| Crystal | Symmetry | System | Method | Remark | Result |
|---|---|---|---|---|---|
| B2 CoGa | - | [001], [110] shear strain component = +6.75% | AM05 | - | electronic density of states near the Fermi level (within about 0.2 eV) 0.693 states/eV per atom; avg. Fermi velocity vF 2.686 10⁵ m/s; E_strain 21.43 meV atom⁻¹; tangential stress 8.868 GPa |
| CaRu2Al3 | P4/mmm, No. 123 | - | r2SCAN+rVV10 | - | electronic density of states near the Fermi level (within about 0.2 eV) 0.482 states/eV per atom |
| Mn2AlGe | I4mm, No. 107 | +2% [110] uniaxial strain | AM05 | doubtful: the average over energy may be far from the value at the Fermi level itself, and can even change the other way | electronic density of states near the Fermi level (within about 0.2 eV) 0.644 states/eV per atom |
| RhCo7 | Fm-3m, No. 225 | in the RhCu7 lattice | rSCAN | - | electronic density of states near the Fermi level (within about 0.2 eV) 0.752 states/eV per atom; spin polarization near the Fermi level -61.56 %; largest atomic spin magnetic moment 1.986 μB |
| CrAs2 | C2/m | - | OFR2 | - | electronic density of states near the Fermi level (within about 0.2 eV) 0.439 states/eV per atom |
| Co2SnSi2 | P-3m1, No. 164 | - | r2SCAN-L | - | electronic density of states near the Fermi level (within about 0.2 eV) 0.383 states/eV per atom |
| Ta2Nb2CN | P3m1 | +2% biaxial strain in the (11-20) plane, other dimensions held | r2SCAN+SOC | - | electronic density of states near the Fermi level (within about 0.2 eV) 0.397 states/eV per atom; E_strain 20.28 meV atom⁻¹; average in-plane stress (σxx + σyy)/2 (tensile > 0) 11.18 GPa |
| Zr4Mo | C2/m, No. 12 | - | PBEsol | - | electronic density of states near the Fermi level (within about 0.2 eV) 1.157 states/eV per atom; Voigt–Reuss–Hill shear modulus 28.43 GPa; E_Hill 78.49 GPa; intraband plasma frequency ωp (isotropic average) 4.281 eV; ρ × λ (directional average) 10.34 10⁻¹⁶ Ω m²; Poisson's ratio from the Hill-averaged bulk and shear moduli 0.380 |
| MgSc4C2S | P-6m2, No. 187 | - | optPBE-vdW | - | electronic density of states near the Fermi level (within about 0.2 eV) 0.559 states/eV per atom |
| PdZn2 | P-3m1, No. 164 | - | M06-SX | - | electronic density of states near the Fermi level (within about 0.2 eV) 0.241 states/eV per atom; avg. Fermi velocity vF 11.94 10⁵ m/s |
| HfIrCo4 | F-43m, No. 216 | - | LDA | - | electronic density of states near the Fermi level (within about 0.2 eV) 1.355 states/eV per atom; spin polarization near the Fermi level -64.23 %; largest atomic spin magnetic moment 1.431 μB |
| Mo7Ir | Pm-3, No. 200 | in the Ta7Ir lattice | PBEsol | doubtful | electronic density of states near the Fermi level (within about 0.2 eV) 0.849 states/eV per atom |
| La4P3Se | I4/mmm, No. 139 | - | PBEsol | - | electronic density of states near the Fermi level (within about 0.2 eV) 0.261 states/eV per atom; Voigt–Reuss–Hill shear modulus 46.19 GPa; E_Hill 116.1 GPa; stiffness matrix element C11 189.9 GPa; stiffness matrix element C12 24.55 GPa; stiffness matrix element C13 24.74 GPa |
| Al4ZnGa | P4/mmm, No. 123 | in the Mg4ZnGa lattice | PBEsol | - | electronic density of states near the Fermi level (within about 0.2 eV) 0.467 states/eV per atom; intraband plasma frequency ωp (isotropic average) 11.00 eV; ab-plane unscreened plasma frequency 11.18 eV; c-axis unscreened plasma energy 10.64 eV; ρ × λ (directional average) 5.937 10⁻¹⁶ Ω m²; ρ0λ within the basal plane 5.802 10⁻¹⁶ Ω m² |
| B19 MoRh | Pmma, No. 51 | +1.2% [010] uniaxial strain | WC | - | electronic density of states near the Fermi level (within about 0.2 eV) 0.779 states/eV per atom; avg. Fermi velocity vF 5.086 10⁵ m/s; E_strain 3.241 meV atom⁻¹; uniaxial stress (tension positive) 5.609 GPa |
| Ba2Ir2Zn | R-3m, No. 166 | - | rMS-RPBEl | - | electronic density of states near the Fermi level (within about 0.2 eV) 0.654 states/eV per atom |
| TiCoAg | I4mm, No. 107 | - | LAK | - | electronic density of states near the Fermi level (within about 0.2 eV) 0.436 states/eV per atom; avg. Fermi velocity vF 2.397 10⁵ m/s |
| IrPd | P-6m2 | - | HSE06 | - | electronic density of states near the Fermi level (within about 0.2 eV) 1.264 states/eV per atom; avg. Fermi velocity vF 3.613 10⁵ m/s; Voigt–Reuss–Hill shear modulus 53.28 GPa; E_Hill 150.5 GPa; stiffness matrix element C11 410.0 GPa; stiffness matrix element C12 238.0 GPa |
| Ag2PS4 | I-42m, No. 121 | - | HSE06 | - | electronic density of states near the Fermi level (within about 0.2 eV) 0.436 states/eV per atom |
| Cu2Te2S | C2/m, No. 12 | +3% biaxial strain parallel to (001), zero out-of-plane strain | vdW-DF-cx | - | electronic density of states near the Fermi level (within about 0.2 eV) 0.497 states/eV per atom; E_strain 16.35 meV atom⁻¹; average in-plane stress (σxx + σyy)/2 (tensile > 0) 3.615 GPa |
| ScPt2Zn | I4/mmm, No. 139 | -0.75% [100] uniaxial strain | HSE06 | - | electronic density of states near the Fermi level (within about 0.2 eV) 0.238 states/eV per atom; avg. Fermi velocity vF 9.051 10⁵ m/s; E_strain 0.393 meV atom⁻¹; uniaxial stress (tension positive) -1.032 GPa |
| ordered Zr0.5Hf0.5S1.5Te0.5 | P3m1, No. 156 | (0001) biaxial strain, ε = +0.5% | rSCAN | - | electronic density of states near the Fermi level (within about 0.2 eV) 0.215 states/eV per atom |
| TiAuZn | P-3m1, No. 164 | in the TiRhZn lattice | r²SCAN | - | electronic density of states near the Fermi level (within about 0.2 eV) 0.500 states/eV per atom; intraband plasma frequency ωp (isotropic average) 4.282 eV; ab-plane unscreened plasma frequency 3.226 eV; c-axis unscreened plasma energy 5.848 eV; ρ × λ (directional average) 13.29 10⁻¹⁶ Ω m²; ρ0λ within the basal plane 21.54 10⁻¹⁶ Ω m² |
| Sc2AsSe | P4/mmm, No. 123 | - | WC+SOC | - | electronic density of states near the Fermi level (within about 0.2 eV) 0.413 states/eV per atom; avg. Fermi velocity vF 5.987 10⁵ m/s |
| MgLaYAl | F-43m, No. 216 | - | HSE06 | - | electronic density of states near the Fermi level (within about 0.2 eV) 0.464 states/eV per atom; avg. Fermi velocity vF 4.038 10⁵ m/s |
| AgGa2Ge | P4/mmm, No. 123 | in the MgGa2Ge lattice | rVV10 | - | electronic density of states near the Fermi level (within about 0.2 eV) 0.365 states/eV per atom |
| TiTaGe | Pmmn, No. 59 | - | LDA | - | electronic density of states near the Fermi level (within about 0.2 eV) 0.680 states/eV per atom |
| Ag2Al5 | C2/m, No. 12 | in the Co2Al5 lattice | PBEsol | - | electronic density of states near the Fermi level (within about 0.2 eV) 0.305 states/eV per atom |
| Heusler TaNi2Al | - | (001) biaxial strain, ε = +1% | r2SCAN+rVV10 | - | electronic density of states near the Fermi level (within about 0.2 eV) 0.547 states/eV per atom; avg. Fermi velocity vF 3.790 10⁵ m/s; E_strain 1.356 meV atom⁻¹; average in-plane stress (σxx + σyy)/2 (tensile > 0) 1.792 GPa |
| SrHgSn | P63mc, No. 186 | uniaxial ε_[0001] = +2%, ε⊥ = 0 | rev-vdW-DF2 | - | electronic density of states near the Fermi level (within about 0.2 eV) 0.201 states/eV per atom |
| Gd2Ni2Sn | Immm, No. 71 | - | HSE06 | - | electronic density of states near the Fermi level (within about 0.2 eV) 0.473 states/eV per atom; spin polarization near the Fermi level 52.67 %; largest atomic spin magnetic moment 7.181 μB |
| Pd2AgZn6 | P-62m, No. 189 | - | HSEsol+SOC | - | electronic density of states near the Fermi level (within about 0.2 eV) 0.236 states/eV per atom |